{"formula": "alpha-Al₂O₃", "sg": "R-3c, rhombohedral", "case": "Zn atom occupying an Al lattice site next to the H interstitial, in its lowest form at each charge", "xc": "DD-r2SCAN", "remark": "not checked against measurements", "relaxation volume in charge state 0 [Å³]": 7.1, "rate of change of formation energy with (001) in-plane biaxial tensile strain at charge 0 [meV/%]": -210, "dE_f/dε for uniaxial stress ∥ [100] (ε > 0 in tension, q = 0, min. over orientations) [meV/%]": -114, "dE_f/dε for uniaxial stress ∥ [100] (ε > 0 in tension, q = 0, max. over orientations) [meV/%]": -50}
{"formula": "intermetallic Cu₃Al", "sg": "Pmmn, orthorhombic", "case": "O at a vacancy of Cu near Cu on Al's site, with the a axis shorter than b", "xc": "r2SCAN", "point-defect relaxation volume from a 192-site supercell calculation [Å³]": 1.5, "separation between the defect atom and its nearest Al neighbour [Å]": 1.81, "Bader charge on the O point-defect atom [e]": -1.58}
{"formula": "zircon (ZrSiO₄)", "case": "Al atom occupying a Si lattice site next to a P atom occupying a Si lattice site, in its lowest form at each charge", "xc": "r2SCAN", "remark": "not checked against measurements", "relaxation volume in charge state 0 [Å³]": 2.9, "rate of change of formation energy with (001) in-plane biaxial tensile strain at charge 0 [meV/%]": -29, "strain coefficient of the formation energy for uniaxial stress along [100], tension positive, charge state q = 0 [meV/%]": -14}
{"formula": "rutile GeO2", "sg": "P42/mnm", "case": "interstitial Cr, in the lowest form on its migration path", "xc": "r2SCAN", "remark": "a rival form or path lies close; not checked against measurements", "Ω_rel for q = +3 with EF at the valence-band maximum [Å³]": 19.2, "relaxation volume for q = +3, EF at the CBM [Å³]": 43.9}